First-principles data

compound & space group & functional & closest Ga–Ga contact distance [Å] & nearest-neighbour Ga–Ge distance [Å] & nearest-neighbour Ba–Ge distance [Å] \\
\hline
Ba2 Ga3 Ge1 & Fmmm & r2SCAN meta-GGA & 2.49 & 2.53 & 3.53 \\